First-principles data

| Crystal | Space group | Functional | Cell volume per atom [Å3/atom] |
|---|---|---|---|
| Zn2TeCl2 | C2/m | rVV10 | 25 |
| Na₂AuCoO₄ | Pm, monoclinic | r2SCANh | 14 |
| ZrAl2Si2 | P-3m1 | PET-MAD-S 1.6 (machine-learned potential) | 18 |
| Ta₅Rh | P4/mmm, tetragonal | vdW-DF2 | 19 |